Computed values

At the DFT (PBEsol) level, a (100)-oriented surface of manganese ruthenium phosphide (MnRuP2) in Pmn21, #31 (7.4 Å thick) (remark: doubtful) shows a surface energy γ of 2.09 J/m^2.

According to PBE+D3(BJ), HfSeTe in P3m1, #156 has an electronic density of states near the Fermi level (within about 0.2 eV) of 0.218 states/eV per atom and an avg. Fermi velocity vF of 4.199 10⁵ m/s.

According to DFT (PBEsol), a neutral Ge monovacancy in Pt4GeSi3 in Pmn21, #31 (supercell of 32 atoms) has an average outward displacement of the defect's nearest neighbors of -0.065 Å and a largest host-atom relaxation distance of 0.174 Å.

According to DFT (r2SCAN), a neutral Hf monovacancy in hafnium germanide (Hf2Ge) in I4/mcm, #140 (24-atom supercell at -2% (001) epitaxial strain) has an electronic density of states near the Fermi level (within about 0.4 eV) of 0.623 states/eV per atom.

According to DFT (PBE), aluminum gallium phosphide (Al3GaP4) in P-43m, #215 has a crystal density of 2.729 g cm⁻³, an average distance from each atom to its closest neighbor of 2.384 Å, a lattice constant a of 5.507 Å, an avg. distance from Al to its 4 NNs of 2.382 Å and an avg. distance from Ga to its 4 NNs of 2.392 Å.

At the DFT (r2SCAN) level, Si replacing Al (next to 8 Al, 2 Ta and 2 Ti) in Ti-Ta-Al compound TiTaAl6 in P4/mmm, #123 (1 out of 24) shows a lattice constant a of 3.818 Å, a lattice parameter c of 8.509 Å, an average distance from the dopant site to its 12 nearest neighbors of 2.799 Å and a ΔV_atom/V_atom of -0.792 %.

According to rVV10, a neutral Li interstitial in Na6SbBi in P-6m2 (24-atom cell, from the pure elements) (remark: doubtful: it includes the strain energy of another functional's geometry) has a formation energy of 0.39 eV.

According to DFT (PBEsol), a (100)-oriented surface of Hf-Pt-Cd compound Hf4PtCd in C2/m, #12 (22.6 Å thick) has a computed bandgap energy of 0.00 eV.